First-principles data

According to r2SCAN+U, triclinic Mg7Mn5Fe5Ge6O32 (space group P-1) has a mean atomic volume of 11 Å³ per atom.
According to r2SCAN meta-GGA, trigonal Sc4Nb2C5 (space group P-3m1) (remark: the magnetic order is undecided) has a maximum on-site magnetic moment of 0.25 μB, a magnetisation μ0M of 0.03 T, an abs(P(EF)) of 34 % and a min(E_non-FM) − EFM of 0.0 meV per magnetic atom.
At the r2SCAN meta-GGA level, tetragonal Mg2ZnBeTe4 (space group I-4) shows an E_form of -0.8 eV per atom.
At the r2SCAN meta-GGA level, the point defect He_{i} in cubic Sc6WN8 (space group Fm-3m) (remark: in a cell of 15 atoms) shows a He binding energy (one added atom) of -0.60 eV and a change in cell volume induced by one extra helium atom of 1.9 Å³.
At the r2SCAN meta-GGA level, tetragonal Ta2FeNiGe2 (space group I-42d) shows a shear modulus G of 108 GPa and a modulus of elasticity in tension of 274 GPa.
At the r2SCAN meta-GGA level, trigonal NaLi2In4Rh5F30 (space group P-3) shows an E_form of -2.4 eV per atom.
At the r2SCAN meta-GGA level, trigonal BaLa2GeS2 (space group P-3m1) shows a mean atomic volume of 30 Å³ per atom.
According to r2SCAN meta-GGA, rhombohedral Al2SeS (space group R3m) has a net magnetic moment μ of 0.0 μ_B/atom.
At the r2SCAN meta-GGA level, orthorhombic NiCuBi6 (space group Pmn21) shows a calculated band gap Eg of 0.0 eV.
At the r2SCAN meta-GGA level, rhombohedral ZnZrF6 (space group R-3) shows a net magnetic moment μ of 0.0 μ_B/atom.
At the r2SCAN meta-GGA level, the (001) facet of tetragonal TiCuAg2 (space group P4/nmm) shows a surface energy of 1.0 J m⁻².
At the DFT (PBEsol) level, tetragonal LuTiSi (space group P4/nmm) shows an E_form of -0.7 eV per atom.